DFT results

## AsTaO4 (I41/a)
HISS results
remark: without LO-TO splitting
highest optical phonon frequency at Γ: 819 cm⁻¹

## stannite Cu2HgGeS4 (I-42m), +1% biaxial strain in the (110) plane
r²SCAN+SOC results
energy relative to the unstrained structure: 1.664 meV/atom
half-trace of the in-plane stress tensor (compression negative): 1.337 GPa

## B<sub>2</sub>NP (P-4m2, no. 115), (110) plane strained biaxially by -1.2%
r²SCAN results
lowest zone-centre optic mode frequency (negative when imaginary): 270.9 cm⁻¹
orientation-averaged phonon thermal conductivity at 300 K: 96.77 W/m-K
300 K lattice thermal conductivity (LTC) transverse to the c axis: 105.1 W/m-K
κ<sub>L</sub> along the c axis at 300 K: 80.06 W/m-K
direction-averaged lattice contribution to the thermal conductivity at 300 K with every element isotopically pure: 102.8 W/m-K

## SnGeTe2 (Cm)
DFT-LDA results
remark: doubtful: it includes the strain energy of another functional's geometry
formation energy: -0.17 eV/atom

## Ga<sub>3</sub>Al<sub>2</sub>P<sub>4</sub>N (R3m, no. 160)
MACE-MPA-0 (machine-learned potential) results
remark: without LO-TO splitting
highest optical phonon frequency at Γ: 546 cm⁻¹

## ZrSc3Ag4Ga4 (C2/m)
r²SCAN results
density ρ: 7.044 g/cm3
mean NN distance: 2.715 Å
unit cell dimension a: 14.91 Å
unit-cell edge length b: 4.467 Å
unit-cell edge length c: 7.755 Å
angle β between the conventional lattice vectors a and c: 121.3 degrees

## MgAs<sub>2</sub>O<sub>6</sub> (C2/m, no. 12)
r²SCAN results
unit cell dimension a: 9.725 Å
unit-cell edge length b: 3.697 Å
unit-cell edge length c: 6.292 Å
density ρ: 4.047 g/cm3
angle β between the conventional lattice vectors a and c: 101.5 degrees

## HfSc<sub>3</sub>Ga<sub>4</sub>Sb<sub>4</sub> (I4mm, no. 107)
r²SCAN results
formation energy: -0.52 eV/atom